formula	space group	system	method	remark	result
monoclinic hafnia	P2_1/c	Ti at an interstitial site, net magnetization 0 μB (q = 0), 1 μB (q = -1)	HSE06	the spin is unsure; a lower electronic state was found; such energies were too low in their lab check	E_abs for electron photoemission to the conduction band from q = -1 (vertical) 1.41 eV
180° domain wall on the (11-20) plane in wurtzite Al0.917Yb0.083N	-	armchair 180° wall, one random site decoration, 240 sites	r2SCAN+rVV10	not checked against measurements	domain-wall energy 257 mJ/m²; average domain wall migration barrier per unit area for a one-step advance of a flat wall 277 mJ/m²
the gas-phase reaction MoO2HI → MoO2 + HI	-	-	PBE0-D3(BJ)	not checked against measurements; the saddle lies below the separated products; the products need a change of spin	one-step enthalpic barrier at 298 K 246.0 kJ/mol; entropy of activation at 298 K and 1 bar (one step) 19 J/(mol K)
rutile-type TiO2 with 1 substitutional Zn on the Ti sublattice and 1 vacancy on the O sublattice per 12-formula-unit cell	-	most stable configuration found, fully relaxed, Pm symmetry, ideal rutile axes, a ≤ b	r2SCAN+rVV10	not checked against measurements	a 4.599 angstrom; lattice constant b 4.599 angstrom; lattice parameter c 2.964 angstrom; volume per formula unit 31.33 Å³; largest departure of a unit-cell angle from 90° 1.1 degrees
HfO2:Si (P21/c monoclinic, Si on 12.5% of cation sites) with the dopants filling neighbouring cation layers in turn, the layers normal to the b axis of the polar phase	-	Hf28Si4O64 supercell, zero stress	r2SCAN	not checked against measurements; the monoclinic phase is strongly distorted	mean optical dielectric constant 4.41
B atom adsorbed on the Al/Ni-terminated (110) surface of NiAl	-	-	rev-vdW-DF2	-	net Bader charge of the adsorbate -1.20 e; work function change upon adsorption at one adsorbate per 0.94 nm² 0.02 eV; ω_max of the adsorbate (harmonic) 696 1/cm
O-deficient, Ba-doped monoclinic HfO2 (P21/c), 3.12% of cation sites holding Ba and 1.56% of O sites empty for charge neutrality	-	-2% biaxial strain relative to the polar phase's (001) plane, lowest-energy orientation for this phase, one Hf31BaO63 SQS cell	r2SCAN+rVV10	not checked against measurements	computed energy band gap (counting any defect levels) 4.6 eV
loss of hydrogen to the surface, cyclo[CH2CH2CH2CH2CH2CH2CH2CH2]* → cyclo[CH2CH2CH2CH2CH2CH2CH2CH]* + H*, on Al-terminated θ-CuAl2(001)	-	-	harmonic transition-state theory on optB88-vdW//rev-vdW-DF2	the same calculation in rev-vdW-DF2 missed its lab check on barriers	log10 of the forward rate coefficient in s⁻¹ at 200 °C -1.8; log10 of the forward rate coefficient in s⁻¹ at 300 °C 0.7; log10 of the forward rate coefficient in s⁻¹ at 400 °C 2.5; base-10 logarithm of the per-site reverse rate constant in s⁻¹ at 300 °C and unit coverages 2.7; log10 of the reaction probability per incident gas molecule at 300 °C -10.1
(2×1)-reconstructed Si(100) surface with each dimer atom capped by one F	-	C atom (in C5H13AlO; bonded to 3 H and Al; one of 2 alike) of reacted AlMe2(OiPr) (turned into C5H13AlFO (with F from the slab, on Si)), areal coverage of 0.85 per square nanometer	PBEsol ΔSCF on r2SCAN+rVV10 geometries	not checked against measurements; other products may be lower	C 1s binding energy shift relative to C bonded to 3 H and Al in gas-phase AlMe2(OiPr) -0.81 eV
N2O⁺ → N2⁺ + O (gas phase)	-	parent molecule: nitrous oxide	ωB97M-V//ωB97X-D3(BJ)	not checked against measurements; unsure, as CCSD(T) disagrees	fragmentation energy at 0 K 4.87 eV
amorphous multicomponent oxide with In, Ga and Zn cations in a mole ratio of 1:3:2	-	H atom (of a hydroxyl; nearest O at 0.969 and 2.81 Å; its O has Ga at 1.94 Å (which has 5 O), Zn at 2.00 Å (4 O)) at interstitial H (charge -1; as a hydroxyl; nearest metals Ga at 2.4 Å, Zn at 2.5 Å, In at 3.1 Å, Ga at 3.4 Å and Zn at 3.7 Å)	LAK on r2SCAN geometries	such values missed their lab check, which had only other elements; a learned potential made the glass; it may ionize in a larger cell; metals trap two of the electrons, and in HSE06 such forms are almost never as stable as charge +1	quadrupolar coupling C_Q(²H) 0.295 MHz; quadrupolar asymmetry 0.09
electron-impact ion-pair formation from gas-phase CH2FO giving HCHO⁺ and F⁻	-	parent molecule: fluoromethoxy radical	PBE0-D3(BJ)//ωB97X-D3(BJ)	not checked against measurements	thermochemical threshold at 0 K 9.50 eV
amorphous SiO2 with 4.1 OH per nm²	-	reaction O-H* + Si2H6 → O-SiH2(SiH3)* + H2, 1.45 nm² cell	HSE06-D3(BJ)//r2SCAN+rVV10	not checked against measurements; one patch of a glass that a learned potential made; the slab has a lower form	reaction energy before product desorption, relative to the separated reactants -1.08 eV; reaction energy including product desorption, relative to the separated reactants -1.02 eV; energy required to desorb the gaseous product 0.06 eV
rutile stannic oxide	P4_2/mnm	C-on-O substitution, energetically preferred configuration in each charge state	r2SCAN	not checked against measurements	lowest eigenvalue of the elastic dipole tensor in charge state +2, with the Fermi level at the VBM (positive for lattice expansion) 0.7 eV; intermediate principal double-force moment of the defect (elastic dipole, positive = expansive), charge +2, Fermi level at the top of the valence band 7.2 eV; highest elastic dipole principal value for the defect with charge +2, Fermi level at the top of the valence band (expansion positive) 20.4 eV
cyclo-[CCHCHCHCHCH] on Si-terminated Mo3Si(110)	-	-	rev-vdW-DF2	-	d_min(C–Si), adsorbate C to surface Si 1.88 angstrom; d_min(C–Mo), adsorbate C to surface Mo 2.48 angstrom; r_max(C–C), adsorbate-internal bonds 1.44 angstrom
the gas-phase dissociation SnF(OH)3⁻ → Sn(OH)3⁻ + F	-	-	ωB97M-V//ωB97X-D3(BJ)	not checked against measurements	fragmentation energy at 0 K 3.18 eV